First-principles data

[r2SCAN] monoclinic SrCuScS3 (P2_1/m): E_form = -1.8 eV per atom
[r2SCAN] AgRh5S8 (F-43m): Ag 4d electron count per atom (filled states) = 9.7, occupied Ag 4d band center relative to the Fermi level = -4.33 eV, Rh 4d electron count per atom (filled states) = 7.8, occupied Rh 4d band center relative to the Fermi level = -2.92 eV, S 3p electron count per atom (filled states) = 4.4, occupied S 3p band center relative to the Fermi level = -4.22 eV